First-principles data

trigonal BaPb2Cl6 in No. 162 by r²SCAN → G 7 GPa, E-modulus 18 GPa
triclinic Cu3(AsO4)2 in No. 2 by r2SCAN+U → G 42 GPa, E-modulus 106 GPa
Ba4SrO5 in I4/m by r²SCAN → G 40 GPa, E-modulus 102 GPa
P2-NaCoO2 in No. 194 by r²SCAN → G 96 GPa, E-modulus 239 GPa
orthorhombic VMnP in No. 62 by r²SCAN → G 115 GPa, E-modulus 284 GPa
Co-åkermanite (Ca2CoSi2O7) by r2SCAN+U → G 34 GPa, E-modulus 92 GPa
orthorhombic Mg5Se4S in No. 71 by r2SCAN+rVV10 → G 50 GPa, E-modulus 121 GPa
Fe2AuGaTe4 in I-42m by r2SCAN+rVV10 → G 17 GPa, E-modulus 45 GPa
ZnAlON in Pmn21 by r²SCAN → G 86 GPa, E-modulus 222 GPa
monoclinic Ti2Si2O7 in No. 12 by r²SCAN → G 75 GPa, E-modulus 197 GPa
orthorhombic Be2PN3 in No. 36 by r²SCAN → G 195 GPa, E-modulus 456 GPa
orthorhombic SrLa3MgAlO8 in No. 38 by r²SCAN → G 90 GPa, E-modulus 225 GPa